DFT results

Formula & Symmetry & Method & Atomic volume [Å3/atom] \\
\hline
LiSrCuClF₅ & P1, triclinic & r2SCAN & 14.3 \\
TiGeSi & Cmmm, orthorhombic & HISS+SOC & 14.7 \\